Calculated properties

α-cristobalite SiO₂(101) with a single-silanol density of 4.9 nm⁻², band of the O-H stretch of OH bonded to Si (one mode per cell) at the reacting site before the step Ga-O-H* + HfCl4 → Ga-O-HfCl3* + HCl (earlier: GaMe3 binds at O-H and loses Me as CH4, then H2O replaces the grafted group's Me with OH, releasing CH4 (twice)), in-plane cell area of 1.6 nm² | GGA-PBEsol (remark: another conformer than in r2SCAN+rVV10) | mean length of the stretching bonds: 0.978 Å
Ge(001)-(2×1):Cl surface (termination intact outside the sites involved), band of the symmetric Si-H stretch of SiH3 bonded to Ge (one mode per cell) at the reacting site after the step SiH4(g) → SiH3* + H* (at the two atoms of one dimer (bare Ge and bare Ge)), in-plane cell area of 2.6 nm² | r²SCAN+rVV10 (remark: the product may have lower forms) | mean length of the stretching bonds: 1.480 Å | Cartesian force constant between the bond's two atoms (along the bond): 17.2 eV/Å²
β-Si₃N₄(101̄0) functionalized with NH₂ at 4.5/nm² and NH at 4.5/nm², band of the N-H stretch of NH bonded to two Si (2 modes per cell) at the reacting site after the step N-H* + HfCl4 → N-HfCl3* + HCl, in-plane cell area of 1.3 nm² | rev-vdW-DF2 (remark: the product may have lower forms) | mean length of the stretching bonds: 1.020 Å
pristine (0001) facet of alpha-Al₂O₃, band of the antisymmetric N-C stretch of CH3 bonded to N (the higher in wavenumber of 2 such; one mode per cell) at the reacting site after the step SiMe2(NMe2)2 → SiMe2(NMe2)* + NMe2*, in-plane cell area of 1.4 nm² | GGA-PBEsol (remark: other bonds also changed, which the equation doesn't show; the product may have lower forms) | mean length of the stretching bonds: 1.441 Å
hydroxylated monoclinic HfO₂(1̄11) slab carrying 2.3 bridging and 2.3 terminal OH groups per square nanometer, band of the antisymmetric Si-Cl stretch of Cl bonded to Si (2 modes per cell) at the reacting site after the step O-H* + Si2Cl6 → O-Si(SiCl3)Cl2* + HCl (SiCl3 = trichlorosilyl), in-plane cell area of 1.3 nm² | GGA-PBEsol (remark: the product may have lower forms) | mean length of the stretching bonds: 2.056 Å
uncovered (110) face of molybdenum, band of the antisymmetric C-H stretch of CH3 bonded to Al (2 modes per cell) at the reacting site after the step AlHMe2 → AlMe2* + H*, in-plane cell area of 1.1 nm² | r²SCAN+rVV10 (remark: the product may have lower forms) | mean length of the stretching bonds: 1.095 Å | Cartesian force constant between the bond's two atoms (along the bond): 30.0 eV/Å²
Si(100)-(2×1) with the dangling bond of each dimer atom saturated by H, band of the Hf-O stretch of O bonded to C and Hf (one mode per cell) at the reacting site after the step Si-H* + Hf(MeCp)2Me(OMe) → Si-Hf(MeCp)2(OMe)* + CH4, in-plane cell area of 1.2 nm² | rev-vdW-DF2 (remark: the product may have lower forms) | mean length of the stretching bonds: 1.937 Å
clean hexagonal La₂O₃(0001), band of the antisymmetric Si-C stretch of CH3 bonded to Si (mixed with the rock of CH3 bonded to Si; 2 modes per cell) at the reacting site after the step SiMe3(NMe2) → SiMe3* + NMe2*, in-plane cell area of 1.2 nm² | rev-vdW-DF2 (remark: the product may have lower forms) | mean length of the stretching bonds: 1.881 Å
uncovered (110) face of tungsten, band of the symmetric Ru-C stretch of CH bonded to two C and Ru (mixed with the symmetric W-Ru stretch of Ru bonded to five C and four W; one mode per cell) at the reacting site after the step RuCp2 → Ru(C5H5)* + C5H5*, in-plane cell area of 1.1 nm² | rev-vdW-DF2 (remark: the product may have lower forms) | mean length of the stretching bonds: 2.321 Å
(2×2)-O/Ir(111), 0.25 ML in fcc hollow sites, band of the C-C stretch of CH bonded to two C and Ru (mixed with the bend of CH bonded to two C and Ru; the 4th highest in wavenumber of 4 such; one mode per cell) at the reacting site after the step Ru(EtCp)2 → C14H17Ru* + H* (Ru(EtCp)2 dissociates at a C-H bond of an ethyl's CH3), in-plane cell area of 1.0 nm² | rev-vdW-DF2 (remark: the product may have lower forms) | mean length of the stretching bonds: 1.435 Å
bare Rh(111), band of the symmetric Rh-Al stretch of Al bonded to two C and three Rh (mixed with the motion of the slab's own bonds; one mode per cell) at the reacting site before the step Cl* + AlMe2* → AlMe2Cl (earlier: AlMe2Cl monomer dissociates at its bond to Cl), 1.0 nm² cell | r²SCAN+rVV10 | mean length of the stretching bonds: 2.453 Å | Cartesian force constant between the bond's two atoms (along the bond): 4.7 eV/Å² | share of the named motion in the band: 55 %